{"formula": "bare AlN(10-10)", "case": "surface Al atom (bonded to 3 N, and to O of the adsorbate; level with the adsorbate-free surface's top heavy atom; Al-N 1.87 to 1.90 Å, Al-adsorbate O 1.88 Å; one of 3 alike) beside intact adsorbed W(CO)6, coverage 1.08 per nm²", "xc": "r²SCAN ΔSCF on r²SCAN+rVV10 geometries", "remark": "its lab check passed, but had no case like this; at best metastable, as a reacted form is lower; a bond of the surface opens", "core-level Al 2p3/2 binding-energy shift (relative to the substrate's own line) [eV]": 1.33, "initial-state part of the Al 2p3/2 shift (relative to the substrate's own line) [eV]": 1.17, "final-state (screening) part of the Al 2p3/2 shift (relative to the substrate's own line) [eV]": 0.16}
{"formula": "hydroxylated α-Al2O3(0001), with 15.3 bridging OH per nm²", "case": "Al atom (bonded to 3 O, and to O of the surface) of intact adsorbed Al(OMe)3, coverage 0.73 per nm²", "xc": "HSE06 ΔSCF on r²SCAN+rVV10 geometries", "remark": "not checked against measurements", "core-level Al 2p3/2 binding-energy shift (relative to Al bonded to 3 O in gaseous Al(OMe)3) [eV]": -1.99}
{"formula": "(2×2) phase of fcc-site O on Ir(111) at 1/4 ML coverage", "case": "Al atom (bonded to 3 N, and to O of the surface) of intact adsorbed Al(NMe2)3, coverage 0.98 per nm²", "xc": "RPBE ΔSCF on r²SCAN+rVV10 geometries", "remark": "not checked against measurements", "core-level Al 2p3/2 binding-energy shift (relative to Al bonded to 3 N in gaseous Al(NMe2)3, after adding the adsorbate-free surface's work function) [eV]": 0.13}